Simulation summary

We ran r2SCAN+D3(BJ)-ATM on Ag₅Te₂Se (C2/c) and found that its average volume per atom is 25.5 Å³/atom.